Computed values

Crystal	Theory	Remark	Conduction-band offset (Zn0.5625Cd0.4375Se minus In0.5625Al0.4375As) [eV]
In0.5625Al0.4375As/Zn0.5625Cd0.4375Se on InP(110)	HSE06+SOC	this method failed a lab check: barrier for electrons	-0.274